Calculated properties

When the Hf5VRu4(101) surface (space group P4/mmm, tetragonal) (thickness t = 12.6 Å) is calculated with MACE-MPA-0 (machine-learned potential) (remark: not the ground state), the surface formation energy is 2.59 J m-2. When the La2SbSe(11-20) surface (space group R-3m, rhombohedral) (thickness t = 8.9 Å) is calculated with PBEsol, the surface formation energy is 1.00 J m-2. We ran PBEsol on the (0001) surface of PdNi2 (space group P-3m1) (12.4 Å film) and found that its surface formation energy is 1.41 J m-2. When the Ti5C4O(001) surface (space group Immm, orthorhombic) (thickness t = 15.2 Å) is calculated with r2SCAN+rVV10, the surface formation energy is 3.88 J m-2. We ran LDA on the CsTiSeS2(110) surface (space group P-1, triclinic) (thickness t = 13.7 Å) (remark: doubtful: it includes the strain energy of another functional's geometry) and found that its surface formation energy is 0.72 J m-2. We ran HSE06 on the HfPo(11-20) surface (space group P63/mmc, hexagonal) (thickness t = 3.7 Å) (remark: doubtful: it includes the strain energy of another functional's geometry) and found that its surface formation energy is 0.66 J m-2. When the PdIn2(010) surface (space group Fddd, orthorhombic) (thickness t = 12.3 Å) is calculated with PBEsol, the surface formation energy is 0.90 J m-2. We ran r2SCAN on the TaIrSi(110) surface (space group Pnma, orthorhombic) (thickness t = 9.7 Å) and found that its surface formation energy is 2.91 J m-2. When the Cd3O2S(010) surface (space group Cc, monoclinic) (thickness t = 5.7 Å) is calculated with HSE06, the surface formation energy is 0.50 J m-2. When the CrCo2(010) surface (space group Cmcm, orthorhombic) (thickness t = 12.8 Å) is calculated with r2SCAN (remark: doubtful), the surface formation energy is 2.32 J m-2. We ran LDA on the (110) surface of AgCu3 (space group P4/mmm) (9.5 Å film) (remark: doubtful: it includes the strain energy of another functional's geometry) and found that its surface formation energy is 1.84 J m-2. We ran r2SCAN on the PbSe(11-20) surface (space group P63/mmc, hexagonal) (thickness t = 8.4 Å) and found that its surface formation energy is 0.30 J m-2. When the (001) surface of ScHfAg (space group Pnma) (12.1 Å film) is calculated with r2SCAN+D3(BJ)-ATM, the surface formation energy is 2.36 J m-2. We ran PBEsol on the ordered InP0.4Sb0.6(010) surface (space group Immm, orthorhombic) (thickness t = 8.7 Å) and found that its surface formation energy is 0.43 J m-2. When the ScNi2B2C(100) surface (space group I4/mmm, tetragonal) (thickness t = 6.7 Å) is calculated with LDA (remark: doubtful: it includes the strain energy of another functional's geometry), the surface formation energy is 2.77 J m-2. When the ZrMoN2(010) surface (space group Pnma, orthorhombic) (thickness t = 4.5 Å) is calculated with PET-MAD-S 1.6 (machine-learned potential), the surface formation energy is 2.50 J m-2. We ran LDA on the (010) surface of BaSiTe3 (space group P-1) (7.7 Å film) (remark: doubtful: it includes the strain energy of another functional's geometry) and found that its surface formation energy is 0.28 J m-2. We ran r2SCAN on the Ti4Pd(001) surface (space group I4/mmm, tetragonal) (thickness t = 8.5 Å) and found that its surface formation energy is 1.70 J m-2. When the (001) surface of Ti2NbCN2 (space group I4/mmm) (12.8 Å film) is calculated with HSE12 (remark: doubtful: it includes the strain energy of another functional's geometry), the surface formation energy is 1.41 J m-2. We ran PBEsol+SOC on the YbFeGe(010) surface (space group C2/m, monoclinic) (thickness t = 4.1 Å) and found that its surface formation energy is 1.35 J m-2. When the In3AlN3P(010) surface (space group Cm, monoclinic) (thickness t = 3.6 Å) is calculated with PBEsol, the surface formation energy is 1.29 J m-2. When the (111) surface of WRh3 (space group Pm-3m) (11.0 Å film) is calculated with PET-OMAD-S (machine-learned potential), the surface formation energy is 2.30 J m-2. When the PtCuAl3(11-20) surface (space group P3m1, trigonal) (thickness t = 4.2 Å) is calculated with r2SCAN, the surface formation energy is 1.39 J m-2. When the MgSc2N(10-10) surface (space group P63/mmc, hexagonal) (thickness t = 13.9 Å) is calculated with r2SCAN+rVV10, the surface formation energy is 1.62 J m-2. When the TiRhSi(100) surface (space group Pnma, orthorhombic) (thickness t = 9.3 Å) is calculated with r2SCAN+SOC (remark: doubtful: it includes the strain energy of another functional's geometry), the surface formation energy is 2.51 J m-2. We ran PBEsol on the (010) surface of Ag2HgGeSSe3 (space group Cm) (16.6 Å film) and found that its surface formation energy is 0.33 J m-2. When the SrO2(100) surface (space group Cmcm, orthorhombic) (thickness t = 5.2 Å) is calculated with r2SCAN+D3(BJ), the surface formation energy is 0.51 J m-2. We ran PET-OMat-S (machine-learned potential) on the YAuSi(10-10) surface (space group P-62m, hexagonal) (thickness t = 12.0 Å) and found that its surface formation energy is 1.33 J m-2. When the (110) surface of Zr4Zn3Al (space group P4/mmm) (4.3 Å film) is calculated with SevenNet-l3i5 (machine-learned potential), the surface formation energy is 1.33 J m-2. When the Ni2AuInSb(11-20) surface (space group P3m1, trigonal) (thickness t = 8.5 Å) is calculated with r2SCAN, the surface formation energy is 0.99 J m-2. When the Ni5Si2(010) surface (space group Cccm, orthorhombic) (thickness t = 11.0 Å) is calculated with HSE06 (remark: doubtful: it includes the strain energy of another functional's geometry), the surface formation energy is 2.12 J m-2. When the Mg2PtSn(0001) surface (space group P63/mmc, hexagonal) (thickness t = 8.4 Å) is calculated with HSE06 (remark: doubtful: it includes the strain energy of another functional's geometry), the surface formation energy is 0.97 J m-2.